DFT results

TiOF [R-3m], -0.5% equibiaxial strain in (0001)
functional: SCAN
near-Fermi-level density of states (DOS, window half-width ≈ 0.2 eV): 0.631 states/eV per atom
spin polarisation near the Fermi level: 100 %
maximum local spin moment: 0.955 μB

Ga₄PAs₂Sb [Cm]
functional: GFN1-xTB (tight binding)
lowest zone-center optical phonon frequency (negative if imaginary): 33.96 1/cm